Calculated properties

- Ge3Sn (P2/m): PBE density of states within about 0.2 eV of the Fermi level 0.088 states/eV per atom
- HfCaH6 (R-3m): PBE+SOC density of states within about 0.2 eV of the Fermi level 0.054 states/eV per atom
- ordered Ta0.5Nb0.5C (R-3m), biaxially strained by -1% in the (0001) plane: LDA density of states within about 0.2 eV of the Fermi level 0.328 states/eV per atom, mean Fermi velocity 7.754 10⁵ m/s, mean in-plane stress, positive in tension -6.614 GPa
- SnMgH3 (Cmcm), P = 4 GPa: PBEsol density of states within about 0.2 eV of the Fermi level 0.167 states/eV per atom